Simulation summary

When wurtzite Al0.75Sc0.25N co-doped with Zn (2.08% of cation sites) and Zr (2.08% of cation sites) (0 GPa, Al34Sc12ZrZnN48 quasirandom supercell, single configuration, one polar domain) is calculated with PBEsol (remark: the same calculation in r2SCAN+rVV10 missed its lab check), the d33 is 18.7 pm/V, the d31 is -7.0 pm/V, the d15 is -3.1 pm/V and the thin-film piezoelectric coefficient d33,f along c, substrate-clamped is 10.62 pm/V.
When the band of the C-H stretch of CH3 bonded to N (the 3rd highest in wavenumber of 3 such; 2 modes per cell) at the reacting site after the step SiMe3(NMe2) → SiMe3* + NMe2* on pristine (0001) facet of alpha-Al2O3 (cell covering 1.4 square nanometres) is calculated with r2SCAN+rVV10 (remark: such values missed their lab check in r2SCAN+rVV10; the product may have lower forms), the intensity-weighted centroid of the harmonic frequencies is 2861 1/cm, the anharmonic wavenumber ν̃_anh (Morse approximation) is 2731 1/cm and the harmonic wavenumber after deuteration (H → D) is 2068 1/cm.
When MoO2Cl2 adsorbed on a full inhibitor layer of 1,3-dimethylimidazol-2-ylidene (bound by IMe → C5H7N2* + ½ H2; 2.6 per nm²) on clean Mo(110) (cell footprint 1.54 nm²) is calculated with r2SCAN+rVV10 (remark: the inhibitors move aside, over an unknown barrier), the shortest oxygen–molybdenum distance, from the molecule to the surface is 2.05 Å, the d_min(Mo_mol–Mo_surf) is 2.77 Å, the elevation of the precursor's Mo above the highest non-hydrogen atom of the undisturbed layer is -1.9 Å and the net Bader charge of the adsorbed molecule is -1.65 e.
When the gas-phase dissociative ionization e⁻ + WO(OMe)2 → W(OMe)2⁺ + O + 2 e⁻ is calculated with ωB97M-V//ωB97X-D3(BJ) (remark: not checked against measurements), the thermochemical reaction threshold ΔE(0 K) is 13.98 eV.
We ran r2SCAN+rVV10 on t-phase (P42/nmc) ZrO2 with Ge dopants on 6.25% of cation sites filling adjacent cation planes in turn, planes normal to c in the polar phase (Zr30Ge2O64 supercell, cell shape and volume relaxed to zero stress) and found that its average Bader charge of Ge is 2.49 e, its average Bader charge of Zr is 2.70 e and its average Bader charge of O is -1.34 e.
When Si on Ga's site in zinc-blende GaSb [F-43m] (in the growth that favours it most, with chemical potentials relative to the elements of 0 eV for Si and -0.42 eV for Ga) is calculated with r2SCAN+rVV10 with HSE06 band edges + a hydrogenic model with r2SCAN's band mass (remark: an unsure finite-size correction; not converged with the cell's size; not checked against measurements), the formation energy at the VBM for charge state 0 is 1.17 eV.
We ran HSE06-D3(BJ)//r2SCAN+rVV10 on the reaction N-H* + MoO2Br2 → N-MoOBr2(OH)* on AlN(0001), with NH2 on three in four of the top Al atoms and NH3 on the rest (1.00 nm² cell) (remark: r2SCAN+rVV10 missed its lab check on barriers; a lower path may exist; a proton moves first, over the path's highest saddle; other bonds change too; the polar slab has an unscreened field) and found that its transition-state energy (relative to the separated reactants, after a proton's move) is -0.95 eV.
We ran transition-state theory on HSE06-D3(BJ)//r2SCAN+rVV10 on the reaction O-W(NtBu)2(NMe2)* + H2O → O-W(NtBu)2(OH)* + HNMe2 (co-reactant's ligand exchange; following O-H* + W(NtBu)2(NMe2)2 → O-W(NtBu)2(NMe2)* + HNMe2; the grafted W is bonded to one O of the surface) on SiO2(101) surface (α-cristobalite) bearing 4.9 OH/nm² as single silanols (cell cross-section 1.63 nm² parallel to the surface) (remark: r2SCAN+rVV10 missed its lab check on barriers; the products lie above the transition state) and found that its log10 of the reaction rate per free site in s⁻¹ from the gas at 1 Torr and 100 °C is 1.7, its log10 of the reaction rate per free site in s⁻¹ from the gas at 1 Torr and 200 °C is 1.6, its log10 of the reaction rate per free site in s⁻¹ from the gas at 1 Torr and 300 °C is 1.5, its log10 of the reaction rate per free site in s⁻¹ from the gas at 1 Torr and 400 °C is 1.4, its base-10 logarithm of the rate constant (s⁻¹) at 100 °C, with the adsorbed state as the initial state is 3.6 and its base-10 logarithm of the rate constant (s⁻¹) at 200 °C, with the adsorbed state as the initial state is 5.3.
We ran r2SCAN+rVV10 on an unsupported (001) nanosheet comprising 6 cationic layers of orthorhombic Pca21-ZrO2 (polar along c, each face with 2 NH in place of 2 O per 27 Å² surface cell, polarity labels refer to the as-cut slab) (remark: not checked against measurements; the film left that phase as it relaxed, and what it became depends on the search) and found that its surface excess stress per side of the slab, parallel to the 5.06 Å cell axis (negative if compressive) is 0.45 N/m, its excess in-plane normal force per unit width per face perpendicular to the 5.06 Å cell edge (positive in tension) is 7.26 N/m and its excess shear stress abs(σ_12) per slab surface (axis 1 along the 5.06 Å lattice vector) is 3.52 N/m.
We ran LAK on r2SCAN geometries on an O atom (bonded to 1 Ga and 2 Zn; to 1 Ga and 3 Zn without the defect; 3.37 Å from the defect) at an O vacancy (charge +2; the missing O was bonded to 1 In and 3 Zn; nearest metals Zn at 2.0 Å, Zn at 2.3 Å, In at 2.4 Å, Zn at 2.6 Å and Zn at 3.3 Å) in a-InGaZnO (In:Ga:Zn = 1:1:4) (remark: such values missed their lab check; a learned potential made the glass) and found that its ¹⁷O quadrupole coupling constant (C_Q) is -2.92 MHz.
We ran r2SCAN+rVV10 on wurtzite Al0.67Sc0.33N with Ca on 2.08% of the cation sites and Ti on 2.08% of the cation sites (stress-free, one quasi-random Al30Sc16TiCaN48 cell) and found that its open-circuit LA velocity along c, v_L^D is 8.65 km/s.
We ran HSE06 on a Cu_{i} center in baddeleyite-type hafnium(IV) oxide (overall spin moment 0 μB when the defect charge is +1, 1 μB when it is 0) (remark: one charge is never the lowest (negative U); from an extrapolated curve; such values missed their lab check) and found that its reorganisation energy λ for q = 0, starting at the q = +1 equilibrium geometry is 0.99 eV and its S_HR in charge state 0, from the geometry of charge state +1 is 28.